First-principles data

When a boron-for-gallium substitution neighboring a boron-for-gallium substitution in zinc-blende GaAs (F-43m) is calculated with r²SCAN, the lowest energy found at a separation of 5.67 Å relative to the nearest-neighbor pair (charge state 0) is -0.14 eV.
When a gallium-for-zirconium substitution neighboring a hafnium-for-zirconium substitution in monoclinic ZrO₂ is calculated with r²SCAN, the lowest energy found at a separation of 4.56 Å relative to the nearest-neighbor pair (charge state -1) is 0.01 eV.
When F on O's site next to Mg on Zn's site in wurtzite ZnO (P63mc) is calculated with r²SCAN, the lowest energy found at a separation of 3.23 Å relative to the nearest-neighbor pair (charge state +1) is 0.03 eV, the lowest energy found at a separation of 3.79 Å relative to the nearest-neighbor pair (charge state +1) is 0.03 eV and the lowest energy found at a separation of 4.57 Å relative to the nearest-neighbor pair (charge state +1) is 0.04 eV.
We ran r²SCAN on a substitutional selenium atom neighboring a substitutional zinc atom in diamond cubic Si and found that its lowest energy found at a separation of 3.85 Å relative to the nearest-neighbor pair (charge state 0) is 1.12 eV, its lowest energy found at a separation of 4.52 Å relative to the nearest-neighbor pair (charge state 0) is 1.34 eV and its lowest energy found at a separation of 5.45 Å relative to the nearest-neighbor pair (charge state 0) is 1.50 eV.
When a silicon-for-aluminum substitution neighboring a silicon-for-aluminum substitution in zinc-blende AlAs (F-43m) is calculated with r²SCAN, the lowest energy found at a separation of 5.68 Å relative to the nearest-neighbor pair (charge state +2) is -0.11 eV.
We ran r²SCAN on F on O's site next to F on O's site in InGaZnO4 (P2/m) (an ordered alloy) and found that its lowest energy found at a separation of 4.42 Å relative to the nearest-neighbor pair (charge state +2) is 0.09 eV and its lowest energy found at a separation of 4.47 Å relative to the nearest-neighbor pair (charge state +2) is 0.06 eV.
When a vacancy of Zn next to a vacancy of Zn in ZnTe (F-43m) is calculated with r²SCAN (remark: v_Zn–v_Zn can rearrange into a lower defect), the lowest energy found at a separation of 6.11 Å relative to the nearest-neighbor pair (charge state -4) is -0.48 eV.
When a substitutional boron atom neighboring a substitutional tin atom in α-Ge is calculated with r²SCAN, the lowest energy found at a separation of 4.01 Å relative to the nearest-neighbor pair (charge state -1) is 0.10 eV, the lowest energy found at a separation of 4.71 Å relative to the nearest-neighbor pair (charge state -1) is 0.15 eV and the lowest energy found at a separation of 5.68 Å relative to the nearest-neighbor pair (charge state -1) is 0.13 eV.
We ran r²SCAN on Nb on Hf's site next to Y on Hf's site in monoclinic HfO2 (P21/c) and found that its lowest energy found at a separation of 4.54 Å relative to the nearest-neighbor pair (charge state 0) is 0.18 eV.
We ran r²SCAN on a fluorine-for-nitrogen substitution neighboring a lithium-for-gallium substitution in wurtzite GaN (P6₃mc) and found that its lowest energy found at a separation of 3.23 Å relative to the nearest-neighbor pair (charge state 0) is 1.08 eV, its lowest energy found at a separation of 3.73 Å relative to the nearest-neighbor pair (charge state 0) is 1.32 eV, its lowest energy found at a separation of 3.74 Å relative to the nearest-neighbor pair (charge state 0) is 1.33 eV and its lowest energy found at a separation of 4.54 Å relative to the nearest-neighbor pair (charge state 0) is 1.36 eV.
When a hafnium-for-aluminum substitution neighboring the aluminum vacancy in 2H-AlN is calculated with r²SCAN, the lowest energy found at a separation of 4.37 Å relative to the nearest-neighbor pair (charge state -2) is 0.87 eV.
When a magnesium-for-indium substitution neighboring the oxygen vacancy in bixbyite In₂O₃ (Ia-3) is calculated with r²SCAN, the lowest energy found at a separation of 4.78 Å relative to the nearest-neighbor pair (charge state +1) is 0.50 eV and the lowest energy found at a separation of 4.98 Å relative to the nearest-neighbor pair (charge state +1) is 0.39 eV.
We ran r²SCAN on a fluorine-for-oxygen substitution neighboring a zirconium-for-scandium substitution in cubic Sc₂O₃ and found that its lowest energy found at a separation of 4.65 Å relative to the nearest-neighbor pair (charge state +2) is -0.30 eV and its lowest energy found at a separation of 4.8 Å relative to the nearest-neighbor pair (charge state +2) is -0.25 eV.
When an aluminum-for-germanium substitution neighboring an antimony-for-germanium substitution in rutile GeO₂ is calculated with r²SCAN, the lowest energy found at a separation of 4.41 Å relative to the nearest-neighbor pair (charge state 0) is 0.22 eV.
When S on P's site next to a vacancy of In in zinc-blende InP (F-43m) is calculated with r²SCAN (remark: S_P–v_In can rearrange into a lower defect), the lowest energy found at a separation of 4.9 Å relative to the nearest-neighbor pair (charge state -2) is 0.61 eV.
When a carbon-for-nitrogen substitution neighboring a silicon-for-boron substitution in BN (F-43m) is calculated with r²SCAN, the lowest energy found at a separation of 2.99 Å relative to the nearest-neighbor pair (charge state 0) is 0.25 eV.